Computed values

[DFT (r2SCAN)] PdSb2O6 (space group P42/mnm): 2p-projected electron count per O site in the occupied bands = 5.0, oxygen 2p band centre (filled states only, valence band top at zero) = -4.29 eV
[r²SCAN+U] monoclinic Fe2VO3(PO4) (space group Cm): 2p-projected electron count per O site in the occupied bands = 5.0, oxygen 2p band centre (filled states only, valence band top at zero) = -4.72 eV
[DFT (r2SCAN)] tetragonal Co2ZnGa5 (space group P42/m): 4p-projected electron count per Ga site in the occupied bands = 2.2, mean energy of the filled gallium 4p states measured from the Fermi level = -4.25 eV
[DFT (r2SCAN)] monoclinic ZnInGa (space group C2/m): 3d-projected electron count per Zn site in the occupied bands = 9.9, mean energy of the filled zinc 3d states measured from the Fermi level = -7.90 eV, 5s-projected electron count per In site in the occupied bands = 1.4, mean energy of the filled indium 5s states measured from the Fermi level = -4.84 eV, 5p-projected electron count per In site in the occupied bands = 2.0, mean energy of the filled indium 5p states measured from the Fermi level = -3.89 eV